DFT results

At the SevenNet-0 (machine-learned potential) level, Sc2InN3 in Immm shows an atomic volume of 12 Å3/atom.

According to PBE+D3(BJ), 1T-HfSe2 has an atomic volume of 24 Å3/atom.